Simulation summary

r2SCAN meta-GGA gives Li₅NpSe₅ (C2/m) a DOS effective mass md* of the conduction band of 3.5 m0, a Nc at 300 K of 1.6e+20 per cm³, an energy offset of the next same-spin conduction band of 0.11 eV, a mh of 4.7 m0, a hole density-of-states effective mass of 4.4 m0 and an effective valence band density of states (300 K) of 2.3e+20 per cm³.
r²SCAN+rVV10 predicts that Rb₂LiPSe₄ (Fddd) has a DOS effective mass md* of the conduction band of 3.7 m0, a Nc at 300 K of 1.8e+20 per cm³, a CB1–CB2 separation of 0.07 eV, a mh of 1.4 m0, a hole density-of-states effective mass of 2.4 m0 and an effective valence band density of states (300 K) of 9.2e+19 per cm³.
r²SCAN+U predicts that LiMo₃O₄(PO₄)₃ (P1̄) has a DOS effective mass md* of the conduction band of 7.6 m0, a Nc at 300 K of 5.2e+20 per cm³, an energy offset of the next same-spin conduction band of 0.00 eV, an energy offset to the CBM of the other spin channel of 0.01 eV, a mh of 5.9 m0 and a hole density-of-states effective mass of 5.2 m0.
r²SCAN+rVV10 gives CsGeNbS₅ (P1̄) a DOS effective mass md* of the conduction band of 1.6 m0, a Nc at 300 K of 4.9e+19 per cm³, a CB1–CB2 separation of 0.70 eV, a mh of 3.0 m0, a hole density-of-states effective mass of 6.5 m0 and an effective valence band density of states (300 K) of 4.2e+20 per cm³.
r²SCAN+rVV10 predicts that CsTlSiTe₂S (C2/m) has a DOS effective mass md* of the conduction band of 1.3 m0, a Nc at 300 K of 3.5e+19 per cm³, a CB1–CB2 separation of 0.37 eV, a mh of 1.1 m0, a hole density-of-states effective mass of 4.5 m0 and an effective valence band density of states (300 K) of 2.4e+20 per cm³.
r²SCAN+rVV10 predicts that CsTbZnSe3 (Cmcm) has a DOS effective mass md* of the conduction band of 0.88 m0, a Nc at 300 K of 2.1e+19 per cm³, a CB1–CB2 separation of 0.24 eV, a mh of 0.67 m0, a hole density-of-states effective mass of 1.2 m0 and an effective valence band density of states (300 K) of 3.2e+19 per cm³.
r2SCAN meta-GGA predicts that Rb₃(SeO₄)F (P4̄3m) has a DOS effective mass md* of the conduction band of 0.55 m0, a Nc at 300 K of 1e+19 per cm³, a CB1–CB2 separation of 2.61 eV, a mh of 8.0 m0, a hole density-of-states effective mass of 19 m0 and an effective valence band density of states (300 K) of 2.1e+21 per cm³.
r²SCAN+rVV10 predicts that PbOsF₇ (P1̄) has a DOS effective mass md* of the conduction band of 17 m0, a Nc at 300 K of 1.8e+21 per cm³, an energy offset of the next same-spin conduction band of 0.01 eV, a mh of 30 m0, a hole density-of-states effective mass of 17 m0 and an effective valence band density of states (300 K) of 1.8e+21 per cm³.